First-principles data

We ran HSE06 on the (11-20) surface of Ga5N2As2Sb (space group R3m) (5.6 Å film) and found that its ionisation energy is 5.3 eV.
When the F$_\text{i}$ (q = 0) defect in F$_6$FeLiTl$_2$ (space group Fm-3m) (30 atoms per supercell, pure elements as reference) is calculated with HSE06, the defect formation energy is 0.2 eV.
We ran r2SCAN on Nb2WCo9 (space group R3m) and found that its cell length a is 5.087 Å and its unit-cell parameter c is 18.49 Å.
When Ni substituting for Rh (site 2 of 3) in La2Rh4GaAs3 (space group C222) (1 in 12) is calculated with HSE06, the average DOS within approximately ±0.4 eV of the Fermi level is 0.455 states/eV per atom.
We ran PBEsol on Hf$_4$N$_{15}$OTa$_2$Zr$_{10}$ (space group P1) and found that its average DOS within approximately ±0.4 eV of the Fermi level is 0.285 states/eV per atom.
We ran vdW-DF2 on CdSiP2 (space group I-42d) and found that its mean atomic volume is 23 Å³ per atom.
When BiSbSc$_8$Se$_6$ (space group Cmmm) is calculated with PBEsol, the mean atomic volume is 21 Å³ per atom.
When Al$_3$FeMn$_2$ (space group P4/mmm) is calculated with LDA, the calculated bandgap energy is 0.0 eV.
When the Ag$_\text{Ru}$ defect in B$_2$IrRuY (space group I-4m2) (1 in every 5 substituted) is calculated with r2SCAN, the cell length a is 3.877 Å, the unit-cell parameter c is 9.486 Å, the mean dopant-site bond length (CN = 4) is 2.324 Å and the ΔV/V (per-atom volumes) is -0.945 %.
When AgAuCu$_{12}$Ga$_2$ (space group Imm2) is calculated with PET-MAD-S 1.6 (machine-learned potential), the mean atomic volume is 13 Å³ per atom.
When the P$_\text{Se}$ defect in SeSr$_3$Te$_2$ (space group C2/m) (1 in every 5 substituted) is calculated with DD-PBE0, the calculated largest spacing between adjacent energy levels near the Fermi level is 1.399 eV, the calculated gap between the highest occupied and lowest unoccupied levels is 1.103 eV, the net spin magnetization integrated over the cell is 1 μ_B and the largest on-site spin moment is 0.296 μ_B.
We ran r2SCAN on a neutral Fe vacancy in FePd3 (space group I4/mmm) (32-atom cell) and found that its average DOS within approximately ±0.4 eV of the Fermi level is 0.772 states/eV per atom, its DOS spin polarization near E$_F$ is -39.32 %, its net spin magnetization integrated over the cell is 30.27 μ_B and its largest on-site spin moment is 3.454 μ_B.